DFT results

When one Kr atom in non-crystalline HfO2 (single-cell bottleneck in a ring containing 4 hafnium and 4 oxygen atoms, center-to-nearest-atom distance 1.99 Å in the pristine glass, closest approach 2.47 Å between Kr and O) is calculated with PBE0-D3(BJ) on r²SCAN+rVV10 geometries (remark: not checked against measurements; a learned potential made the glass; bonds of the glass change; a lower path may be missing), the barrier to permeation (highest point of the easiest path through the glass, relative to the free gas) is 5.83 eV and the barrier to diffusion (highest point of the easiest path through the glass, relative to the lowest site) is 3.75 eV.
When SrHgSn (space group P63mc) (r2SCAN structure) is calculated with HSE06 (remark: its Fermi surface is small, so slight doping could change this greatly), the mean Fermi velocity is 6.65 ×10⁵ m/s.
We ran r²SCAN on an O atom (bonded to 1 In, 1 Ga and 1 Zn; 2.95 Å from the defect) at interstitial H (charge -1; as H on metal; nearest metals Zn at 1.7 Å, In at 2.1 Å, Zn at 2.9 Å, In at 2.9 Å and Ga at 3.3 Å) in amorphous InGaZnO4 of low density (4.75 g/cm³) (remark: not checked against measurements; a learned potential made the glass; usually not the lowest form at this charge; without the cell's charged background, about 0.2 eV higher per unit of positive charge; with the core hole its sign may differ) and found that its initial-state O 1s binding-energy shift (relative to its element's mean in the defect-free film) is 0.14 eV and its initial-state O 1s binding-energy shift (relative to the same atom without the defect) is -0.38 eV.
When the reaction C3H9OSi* + H* → C3H10OSi at a full inhibitor layer of (diethylamino)trimethylsilane (bound by SiMe3(NEt2) + H* → SiC3H9* + C4H11N; 2.8 per nm²) on amorphous SiO2 with 4.1 OH per nm² (1.45 nm² cell) is calculated with ωB97M-V//r²SCAN+rVV10 (remark: r2SCAN+rVV10 missed its lab check on layers' densities and losses; a lower path may exist; an unconfirmed saddle; one patch of a glass that a learned potential made; the slab has a lower form), the activation barrier is 1.52 eV.
We ran r²SCAN on Cl at the Σ9 (111)/(-1-15)[1-10] asymmetric tilt grain boundary in fcc Cu (on Cu sites, solute coverage 3.01 atoms/nm²) (remark: a lower structure may exist; the solute changed the boundary's structure) and found that its shortest Cl-Cu distance is 2.32 Å, its shortest Cl-Cl distance is 2.53 Å, its Bader charge of the Cl solute is -0.50 e and its expansion normal to the boundary, relative to the clean one is 0.32 Å.
When silicon-site copper in orthorhombic dinickel silicide (space group Pnma, no. 62) is calculated with RPBE + defect scattering theory (remark: not checked against measurements), the residual resistivity in the dilute limit (averaged over directions) is 11.0 μΩ cm per at.%.
When a single Ru adatom on two layers of pseudomorphic Cu on Ru(0001) is calculated with r²SCAN+rVV10 (remark: this method missed its lab check on metal adatoms; the added element's arrangement is assumed; one such structure, met by chance), the adsorption energy from the free atom, once it has entered or rearranged the surface is -4.430 eV.
When the gas-phase reaction MoH(NMe2)3 → Mo(NMe2)2 + HNMe2 is calculated with ωB97M-V//PBE0-D3(BJ) (remark: not checked against measurements; the saddle lies below the separated products; a ground state's spin is unsure; the products need a change of spin), the activation enthalpy at 298 K (one step) is 170.7 kJ/mol, the Gibbs energy of activation at 298 K and 1 bar (one step) is 172 kJ/mol, the Gibbs energy of activation at 500 K and 1 bar (one step) is 174 kJ/mol and the Gibbs energy of activation at 700 K and 1 bar (one step) is 176 kJ/mol.
We ran one-shot HSE06 on r²SCAN+rVV10 orbitals and geometries on an unsupported (11-20) nanosheet of 10 cation layers taken from the wurtzite polymorph of ZnO (P6_3mc) (H2O coverage of 2 per 29 Å² on each side) (remark: not checked against measurements; sensitive to the arrangement of H; the k-mesh can miss a band edge) and found that its ionisation energy (face with the higher vacuum level) is 6.82 eV, its ionisation energy (face with the lower vacuum level) is 6.79 eV, its electron affinity (face with the higher vacuum level) is 3.88 eV, its electron affinity (face with the lower vacuum level) is 3.86 eV and its computed band gap (counting any surface states) is 2.94 eV.
We ran HSE06 on r²SCAN geometries on the cubic stacking inclusion, four layers thick, on (0001) in hexagonal gallium arsenide (space group P63mc, no. 186) (both interfaces combined) and found that its step in an electron's potential energy across the fault (going towards the cation face) is -0.010 eV.
We ran RPBE on r²SCAN geometries on W migration by the vacancy mechanism in MoN (space group Pnma) (on Mo's site, paired with a vacancy of Mo, axes b < c < a) (remark: not checked against measurements; the perfect host can distort, which makes this less sure) and found that its solute-vacancy binding energy (positive if they attract) is 0.14 eV.
We ran r²SCAN+rVV10 on rutile TiO2 codoped with 1 La_Ti and 1 P_Ti per 8 f.u. (space group P1, fully optimized lattice, most stable atomic arrangement found) (remark: not checked against measurements; the rutile cell is partly reconstructed) and found that its share of O in the valence band edge is 0.95, its share of Ti in the conduction band edge is 0.92 and its share of O in the conduction band edge is 0.07.
We ran LDA on polar orthorhombic (Pca21) Hf0.5Zr0.5O2 with Ga on 6.25% of the cation sites and F on 3.12% of the anion sites (stress-free, one quasi-random Hf15Zr15Ga2O62F2 cell, single domain, axis 1 the long one and 3 along the polarization as counted from fluorite) (remark: not checked against measurements) and found that its elastic constant C11 is 372 GPa, its elastic constant C22 is 390 GPa, its elastic constant C33 is 391 GPa, its elastic constant C23 is 134 GPa, its elastic constant C13 is 118 GPa and its elastic constant C12 is 146 GPa.
When N(CH3)3* on AlCl-precovered Rh(111), 9.9 AlCl nm⁻² (A = 1.01 nm²) is calculated with optB88-vdW//rev-vdW-DF2 (remark: the same calculation in rev-vdW-DF2 missed its lab check on clean surfaces), the adsorption energy (negative if bound) is -0.52 eV.
When a freestanding Al2O3 thin film with (100) surfaces and 6 cation layers derived from the bulk θ structure (C2/m) (orientation referred to a 11.8 Å × 2.9 Å × 5.6 Å cell, 2×1 periodic cell, after adsorption of 1 H2O per 33 Å² on each face) is calculated with PBEsol on r²SCAN+rVV10 geometries (remark: not checked against measurements; sensitive to the arrangement of H), the magnitude of the difference between its faces' vacuum levels is 0.01 eV.
When a Ga atom (bonded to 4 O; to 5 O without the defect; 2.49 Å from the defect) at an O vacancy (charge 0; the missing O was bonded to 2 In, 1 Ga and 1 Zn; nearest metals Zn at 1.5 Å, In at 1.9 Å, Ga at 2.5 Å, In at 2.6 Å and Zn at 3.1 Å) in a-In–Ga–Zn–O with cation ratio In:Ga:Zn = 2:1:2 is calculated with LAK on r²SCAN geometries (remark: such values missed their lab check; a learned potential made the glass), the quadrupole coupling C_Q of ⁷¹Ga is -25.6 MHz.